## Ti2TaNbC4 in P4mm, #99
OFR2 results
ΔHf: -0.9 eV atom⁻¹

## LaNiGa3 in I-4m2, #119
r2SCAN meta-GGA results
ΔHf: -0.6 eV atom⁻¹

## SiBiS3 in P-31m, #162
r2SCAN+D3(BJ) results
ΔHf: -0.6 eV atom⁻¹

## CaMgAu2Al in I-4m2, #119
MACE-MPA-0 (machine-learned potential) results
ΔHf: -0.6 eV atom⁻¹

## LaYO2BrI in Imm2, #44
vdW-DF-cx results
ΔHf: -3.2 eV atom⁻¹

## HfNb2 in P-62m, #189
HSE06 hybrid DFT results
remark: doubtful: it includes the strain energy of another functional's geometry
ΔHf: 0.3 eV atom⁻¹

## Cu2HgSnSeTe3 in Cm, #8
DFT-LDA results
remark: doubtful: it includes the strain energy of another functional's geometry
ΔHf: -0.1 eV atom⁻¹

## VCrB in Ima2
DFT-LDA results
ΔHf: -0.5 eV atom⁻¹

## CdPtSn in F-43m, #216
r2SCAN+SOC results
ΔHf: -0.4 eV atom⁻¹

## ZnInGaTe2S2 in P1, #1
r2SCAN+D3(BJ) results
ΔHf: -0.7 eV atom⁻¹

## ScPt7 in Fm-3m, #225
MACE-MPA-0 (machine-learned potential) results
ΔHf: -0.5 eV atom⁻¹

## GeSi5C5Sn in P3m1, #156
BLYP results
ΔHf: 0.3 eV atom⁻¹

## Ba2SrLa3N3O3 in Cm, #8
SOGGA11 results
remark: doubtful: it includes the strain energy of another functional's geometry
ΔHf: -1.6 eV atom⁻¹

## Na2Li2Cl3Br in P4/mmm, #123
MACE-MPA-0+D3(BJ) (machine-learned potential) results
ΔHf: -1.9 eV atom⁻¹

## SrMg2SbBi in P3m1
PET-OMAD-S (machine-learned potential) results
ΔHf: -0.7 eV atom⁻¹

## TiHfPtSe6 in P312, #149
rVV10 results
ΔHf: -0.8 eV atom⁻¹